{"formula": "CsCl-type HfCo", "case": "tungsten on the hafnium site, 1/16 substitution", "xc": "DFT (PBEsol)", "remark": "not the ground state", "a [angstrom]": 3.098, "⟨d⟩ from the doped site to its 8 NNs [angstrom]": 2.671, "change in average atomic volume [%]": -0.738}
{"formula": "LiBeAs(100) surface", "sg": "P4/nmm", "case": "slab thickness = 9.4 Å", "xc": "HSE06@PBE", "calculated E_gap [eV]": 1.72}
{"formula": "ScZr₃Si₄(100) surface", "sg": "Imm2", "case": "slab thickness = 7.6 Å", "xc": "DFT (PBE)", "average distance from each atom to its closest neighbor [angstrom]": 2.572, "z_max − z_min of the slab's atomic positions [angstrom]": 6.038, "shortest interatomic distance [angstrom]": 2.391}
{"formula": "ordered Ga₀.₇₅Al₀.₂₅As(11-20) surface", "sg": "R3m", "case": "slab thickness = 8.0 Å", "xc": "DFT (r2SCAN)", "remark": "doubtful: it includes the strain energy of another functional's geometry", "E_surf [J/m2]": 0.75}
{"formula": "zircon-type ZrSiO₄(110) surface", "case": "slab thickness = 9.4 Å", "xc": "DFT (PBEsol)", "electron affinity (EA) [eV]": 3.56}
{"formula": "TaS2", "case": "sheet", "xc": "DFT (LDA)", "a [angstrom]": 3.308, "thickness between the outermost atoms [angstrom]": 3.059}
{"formula": "epsilon-Cu3Sn", "sg": "Pmmn", "case": "(100) surface, 8.5 Å film", "xc": "DFT (PBEsol)", "near-Fermi-level density of states (DOS, window half-width ≈ 0.2 eV) [states/eV per atom]": 0.314}
{"formula": "Ta₃Zr₂NbN₃", "sg": "Cm", "xc": "DFT (PBEsol)", "near-Fermi-level density of states (DOS, window half-width ≈ 0.4 eV) [states/eV per atom]": 0.356, "E_mix (ref. TaNbN and TaZrN, both P31m) [meV atom⁻¹]": -11.93}
{"formula": "In2S3", "sg": "R-3m", "case": "sheet, 2 layers", "xc": "PBE+D3(BJ)", "electron affinity (EA) [eV]": 5.85}
{"formula": "ZrTiN2", "sg": "R-3m", "case": "(11-20) surface, 7.8 Å film", "xc": "DFT (LDA)", "remark": "doubtful: it includes the strain energy of another functional's geometry", "E_surf [J/m2]": 3.17}
{"formula": "rock-salt cesium chloride(110) surface", "case": "slab thickness = 17.5 Å", "xc": "DFT (PBEsol)", "remark": "doubtful: it includes the strain energy of another functional's geometry", "E_surf [J/m2]": 0.20}
{"formula": "GeSi3O8", "sg": "P2/m", "case": "neutral O vacancy (site 2 of 4), 48-atom cell, from the pure elements", "xc": "SevenNet-0 (machine-learned potential)", "formation energy E_f [eV]": 4.41}
{"formula": "Si₂CGe(11-20) surface", "sg": "P3m1", "case": "slab thickness = 5.1 Å", "xc": "DFT (PBE)", "calculated E_gap [eV]": 0.00}
{"formula": "ordered In₀.₅Ga₀.₅S(100) surface", "sg": "Pmn2₁", "case": "slab thickness = 7.5 Å", "xc": "r2SCAN+D3(BJ)", "electron affinity (EA) [eV]": 4.40}
{"formula": "LaY", "sg": "R3m", "xc": "DFT (r2SCAN)", "V/N [Å³/atom]": 35.1}
{"formula": "costibite (cobalt antimony sulfide)", "case": "(100) facet, slab thickness = 5.4 Å", "xc": "DFT (PBEsol)", "WF [eV]": 4.75}
{"formula": "TaSiC2", "sg": "P3m1", "case": "V substituting for Ta, 1 in 9", "xc": "PET-OMat-S (machine-learned potential)", "ΔE_sub [eV]": -0.01}
{"formula": "ordered GaSe₀.₅S₀.₅", "sg": "P-3m1", "case": "ultrathin sheet, layer count 1", "xc": "PBE+D3(BJ)", "cleaving energy [J/m2]": 0.30}
{"formula": "WSiC₂(11-20) surface", "sg": "R3m", "case": "slab thickness = 7.7 Å", "xc": "DFT (PBEsol)", "near-Fermi-level density of states (DOS, window half-width ≈ 0.2 eV) [states/eV per atom]": 0.407}
{"formula": "TiTaNbSi₆", "sg": "P2", "xc": "DFT (PBEsol)", "near-Fermi-level density of states (DOS, window half-width ≈ 0.4 eV) [states/eV per atom]": 0.272}
{"formula": "GeSe (germanium selenide)", "case": "ultrathin sheet", "xc": "revPBE", "electron affinity (EA) [eV]": 3.26}
{"formula": "MgPbO2", "sg": "P4/nmm", "case": "(100) surface, 8.0 Å film", "xc": "LAK", "remark": "doubtful: it includes the strain energy of another functional's geometry", "E_surf [J/m2]": 0.85}
{"formula": "CoNiCu", "case": "(100) film, about 12 Å thick ({0001} on the underlying hexagonal axes), with Ir for the outermost Co", "xc": "DFT (r2SCAN)", "near-Fermi-level density of states (DOS, window half-width ≈ 0.2 eV) [states/eV per atom]": 0.787, "spin polarization around the Fermi energy [%]": -50.46, "maximum atom-resolved spin moment [Bohr magnetons]": 1.927}
{"formula": "ordered Sn₀.₅Ge₀.₅(001) surface", "sg": "Pmma", "case": "18.8 Å thick hydrogen-passivated film", "xc": "rVV10", "WF [eV]": 4.73}